wurtzite ZnO, copper-vacancy pair (Cu_Zn–V_O), charge-state-specific ground-state geometry by HSEsol (remark: not checked against measurements) => relaxation volume in charge state +2 with the Fermi level at the valence band maximum 12.9 Å³, trace of the relaxation volume tensor for q = +2, E_F at the CBM 17.6 Å³, formation energy shift per percent of tensile biaxial (001) strain, q = +2, at E_F = E_V -213 meV/%, rate of change of the formation energy with uniaxial-stress tensile strain along [100], q = +2, Fermi energy at the valence band edge, lowest value over orientations -72 meV/%, upper limit over orientations of the formation energy vs. tensile strain slope, uniaxial stress along [100], charge +2, Fermi energy at the valence band edge -52 meV/%
amorphous In-Ga-Zn oxide (In:Ga:Zn = 2:1:1), O atom (bonded to 2 In and 1 Ga; 2.96 Å from the defect) at an O vacancy holding one H (charge -1; as H on metal; the missing O was bonded to 4 In; nearest metals In at 1.9 Å, In at 2.4 Å, In at 2.7 Å, In at 2.9 Å and In at 3.5 Å) by r²SCAN (remark: such values missed their lab check; a learned potential made the glass; it may ionize in a larger cell; metals trap two of the electrons, and in HSE06 such forms are almost never as stable as charge +1) => ¹⁷O quadrupole coupling C_Q (eQV_zz/h) 5.86 MHz, η_Q 0.51
Ta (space group Im-3m), under a constant hydrostatic tension of 2 GPa, in tension along [111], other stresses relaxed, stress and strain counted from the hydrostatic state by GGA-PBEsol (remark: past the first instability in r2SCAN) => true tensile stress at 20% strain 21.5 GPa, true tensile stress at 22.5% strain 23.6 GPa, true tensile stress at 25% strain 25.3 GPa, true tensile stress at 27.5% strain 26.8 GPa, true tensile stress at 30% strain 28.1 GPa, true tensile stress at 32.5% strain 28.7 GPa
α-quartz SiO2 (space group P3221), Fe on Si's site by DD-RSH-CAM (remark: this method missed its lab check) => lowest value of q among the stable charge states -2 e